{"compound": "ScTi2Al5", "space_group": "P4/mmm", "method": "PBEsol", "bulk modulus [GPa]": 102}